Calculated properties

* Cs2KAlF6:Cr³⁺ at 8 GPa: VASP and PySCF (embedded CASSCF) ²E level 2.442 eV, Stokes shift of ⁴T2 0.283 eV, emission energy 1.761 eV
* Cs2SiF6 doped with tetravalent manganese and held at 1 GPa: our DFT code and PySCF (periodic CASCI) ²E level 1.800 eV, Stokes shift of ⁴T2 0.430 eV, emission energy 1.800 eV
* Cs2NaInCl6:Mo³⁺ at 5 GPa: our DFT code and PySCF (periodic CASCI) ²E level 1.144 eV, Stokes shift of ⁴T2 0.520 eV, emission energy 1.144 eV
* chromium(III) impurity in K2NaAlF6 at a pressure of 7 gigapascals: our DFT code and PySCF (cRPA) ²E level 1.546 eV, Stokes shift of ⁴T2 0.254 eV, emission energy 1.546 eV